Computed values

Within vdW-DF2, Zn(C2H5)2 on bare Pt(111) (coverage 0.94 per nm², reacted: split into ZnC2H5 (on Pt) and C2H5 (on Pt), 1 Zn-C bond opened) is found to have a shortest bond from adsorbate C to surface Pt of 2.13 Å.